| Compound | Symmetry | System | Theory | Remark | Result |
|---|---|---|---|---|---|
| reaction Cu(hfac)2* → Cu(CF3C(O)CC(CF3)O)(hfac)* + H* on Cu(111) | - | hfac: hexafluoroacetylacetonate | harmonic transition-state theory on rev-vdW-DF2 | this method missed its lab check on barriers; the barrier may be too low, as DFT didn't follow the whole path | log10 of the forward rate constant in s⁻¹ at 200 °C 1.7; log10 of the forward rate constant in s⁻¹ at 300 °C 3.6; log10 of the forward rate constant in s⁻¹ at 400 °C 5.0; log10 kb (s⁻¹ per site, unit coverages) at 300 °C 6.2; base-10 logarithm of the reactive sticking coefficient at 300 °C -0.2 |
| low-density amorphous structure of InGaZnO4 at 5.24 grams per cubic centimetre | - | O atom (bonded to 1 In and 2 Ga; 3.45 Å from the defect) at an O vacancy holding one H (charge +1; as H on metal; the missing O was bonded to 2 Ga and 1 Zn; nearest metals Ga at 1.8 Å, Zn at 2.0 Å, Ga at 2.7 Å, Zn at 3.1 Å and Zn at 3.6 Å) | DFT-r2SCAN | not checked against measurements; a learned potential made the glass; without the cell's charged background, about 0.2 eV higher per unit of positive charge; with the core hole its sign may differ | initial-state chemical shift of the O 1s binding energy from its mean in the defect-free film 0.55 eV; O 1s binding energy shift in the initial-state approximation, relative to the same atom without the defect 0.07 eV |
| ZrN | Fm-3m, #225 | substrate-free layer, 0.46 nm thick, parallel to the (100) plane, thickness of 2 atomic planes | PBEsol on rescaled r²SCAN geometries | this method missed its lab check on elements' work functions | electron work function 2.64 eV |
| α-quartz SiO2 | P3221, #154 | point defect Ag_i, total spin moment of 0 μB in the +1 charge state and 1 μB in the 0 charge state | DD-r²SCAN | one charge is never the lowest (negative U) | (+1/0) defect level above the top of the valence band 8.12 eV; (+1/0) defect level below the bottom of the conduction band 2.46 eV |
| otherwise H-terminated Si(001)-(2×1) | - | reaction SiH2Cl* → SiH* + HCl(g) (elimination from an adsorbed fragment; the group's Cl leaves with one of its own H atoms) at the two atoms of one dimer (Si-SiH2Cl and Si-H), surface cell area 2.36 nm² | transition-state theory on ωB97M-V//r²SCAN+rVV10 with a CCSD(T) cluster correction | not checked against measurements | log10 of the rate constant in s⁻¹ from the start of the path at 400 °C -9.4; log10 of the rate constant in s⁻¹ from the start of the path at 600 °C -4.0; log10 of the rate constant in s⁻¹ from the start of the path at 800 °C -0.7; log10 of the rate constant in s⁻¹ from the start of the path at 1000 °C 1.6 |
| non-crystalline GeS2 | - | reaction Ge-S + H2O → Ge-OH + H-S of one molecule with one Ge-S bond, in the product state after cleavage of one typical Ge–S bond (length 2.22 Å, Ge–S–Ge angle 100°, Ge center bound to 4 S, departing S to 2 Ge) | r²SCAN+rVV10 | a learned potential made the glass | net Bader charge of the germanium atom under attack 1.65 e; AIM charge on the departing sulfur atom -0.50 e; QTAIM charge of the molecule's O atom -1.24 e; net Bader charge on the transferring H 0.21 e |
| acetic acid adsorbed on hydroxylated α-Al2O3(0001), with 15.3 bridging OH per nm² | - | molecular adsorption, coverage 0.73 nm⁻² | r²SCAN+rVV10 | - | Bader net charge on the adsorbed molecule or its fragments -0.06 e; adsorption-induced vacuum level shift -0.01 eV |
| β-Si3N4(0001) with 6.0 OH per nm² and 6.0 NH per nm², after exchanging 2.0 OH per nm² for Cl | - | reaction OH(surface) + HCl(g) → Cl(surface) + H2O(g), surface unit cell of 1.50 nm² | rev-vdW-DF2//r²SCAN+rVV10 | not checked against measurements; the starting surface has a lower form | mean energy change of the reaction on going from zero to this coverage 0.23 eV; interval-averaged reaction energy (coverage from 0.7/nm² to the current coverage) 0.20 eV |